DFT results

Zr$_2$NbRh$_2$ in No. 71, on the lattice of Zr2NbCo2; r²SCAN; bulk modulus 264 GPa
rubidium tellurate (Rb$_2$TeO$_4$) in No. 139; r²SCAN; bulk modulus 66 GPa
TaTiNbW4Cr in R-3m, R-3m order with 100% unlike pairs; PBEsol; bulk modulus 248 GPa
Ir7Sn in Fm-3m; PET-OMat-S (machine-learned potential); bulk modulus 301 GPa
sulfur (S) in No. 20; PET-OMAD-S+D3(BJ) (machine-learned potential); bulk modulus 20 GPa [experimental value: S (orthorhombic, Fddd): bulk modulus 7.7 GPa]
Nb$_8$Ni$_3$Pt in No. 12; MACE-MPA-0 (machine-learned potential); bulk modulus 191 GPa
SnTe in P63/mmc, on the lattice of PbTe; r²SCAN; bulk modulus 31 GPa [experimental value: unstrained SnTe (cubic, Fm-3m): bulk modulus 44.7 GPa (single crystal, 150 K, from single-crystal elastic constants)]
V$_4$C$_2$GaSn in No. 187; HSE06; bulk modulus 191 GPa
Hg8SeTe7 in Pmm2; r²SCAN; bulk modulus 41 GPa
C$_{22}$H$_2$F$_{10}$O$_2$Se$_3$ in No. 2; rVV10; bulk modulus 12 GPa
NbS$_2$H in No. 160; r2SCAN+D3(BJ); bulk modulus 60 GPa
TaZn2 in Fd-3m; HSE06; bulk modulus 159 GPa
ScMn$_3$Au$_{12}$ in No. 123; MACE-MPA-0 (machine-learned potential) (remark: not the ground state); bulk modulus 117 GPa
InAu$_3$O$_6$ in No. 2; r²SCAN; bulk modulus 117 GPa
cubic antiperovskite Sr$_3$SiO; PBEsol; bulk modulus 53 GPa
CaNiO in No. 131, on the lattice of CaNiN; PBEsol; bulk modulus 107 GPa
IrNi$_8$ in No. 139; SevenNet-l3i5 (machine-learned potential); bulk modulus 238 GPa
lutetium scandate (LuScO$_3$) in No. 161; PBEsol; bulk modulus 168 GPa
ordered CaIn$_{0.8}$Al$_{0.2}$ in No. 123; r²SCAN; bulk modulus 38 GPa
Mn$_3$Ru$_4$Zn in No. 166; PET-OMat-S (machine-learned potential); bulk modulus 193 GPa
Hf4Fe3Ir in P4/mmm; MACE-MPA-0 (machine-learned potential); bulk modulus 149 GPa
Au$_2$CuPbTe$_4$ in No. 121; r²SCAN; bulk modulus 52 GPa
UV2O6 in C2/m; MACE-MPA-0 (machine-learned potential); bulk modulus 153 GPa
ordered W$_{0.5}$Mo$_{0.5}$ in No. 227; PET-OMat-S (machine-learned potential); bulk modulus 271 GPa